Simulation summary

1. Zr$_{2}$NiSiP (P6$_{3}$/mmc, hexagonal): r2SCAN d$_{NN}$(Ni–Si) 2.22 Å, d$_{NN}$(Zr–P) 2.65 Å
2. Ba$_{3}$Ga$_{2}$Si$_{4}$ (C2/m, monoclinic): r2SCAN 450 nm reflectance 37 %, 550 nm reflectance 34 %, 633 nm reflectance 30 %, 650 nm reflectance 31 %
3. CrSn$_{2}$F$_{11}$ (Iba2, orthorhombic): r2SCAN+U saturation magnetization 0.21 T
4. NaAgGeBr4 (Imma): r2SCAN+rVV10 CBM effective mass 0.51 m_e
5. Rb$_{2}$LiRuF$_{6}$ (Fm$\bar{3}$m, cubic): r2SCAN mean Bader effective charge Q$_{B}$ of Rb 0.91 e, mean Bader effective charge Q$_{B}$ of Li 0.93 e, mean Bader effective charge Q$_{B}$ of Ru 1.77 e, mean Bader effective charge Q$_{B}$ of F -0.75 e
6. Mg2MnAsO6 (P1): r2SCAN+U 2p orbital population per O atom (occupied states) 5.2, O 2p-band center vs. VBM (occupied states) -3.14 eV
7. SrMgAl (C2/m, monoclinic): r2SCAN elastic stiffness constant C$_{44}$ 31.3 GPa, elastic stiffness constant C$_{55}$ 17.7 GPa, elastic stiffness constant C$_{66}$ 22.2 GPa, elastic stiffness constant C$_{15}$ -5.8 GPa, elastic stiffness constant C$_{25}$ 8.4 GPa, elastic stiffness constant C$_{35}$ -8.5 GPa
8. Zr4CuC2N (R-3m): r2SCAN mean Bader effective charge Q$_{B}$ of Zr 1.85 e, mean Bader effective charge Q$_{B}$ of Cu -1.25 e, mean Bader effective charge Q$_{B}$ of C -2.12 e, mean Bader effective charge Q$_{B}$ of N -1.90 e